First-principles data

Within MACE-MPA-0 (machine-learned potential), SrCu4P2 (R-3m) is found to have a bulk modulus B of 85 GPa.

Within DFT-PBEsol, IrMo7 (I4/mmm) is found to have a bulk modulus B of 288 GPa.

Al3CuSc2 (Cm) was studied in MACE-MPA-0 (machine-learned potential), where its bulk modulus B equals 79 GPa.

Within PET-OMAD-S (machine-learned potential), Ga7P3As4 (R3m) is found to have a bulk modulus B of 70 GPa.

ZnRbAs (P63/mmc) was studied in GAM, where its bulk modulus B equals 25 GPa.

Within DFT (LDA), LiGeP (P3m1) is found to have a bulk modulus B of 43 GPa.

Cu2La4O (I4/mmm) was studied in MACE-MPA-0 (machine-learned potential), where its bulk modulus B equals 55 GPa.

In3P2As (C2/m) was studied in PET-OMAD-S (machine-learned potential), where its bulk modulus B equals 54 GPa.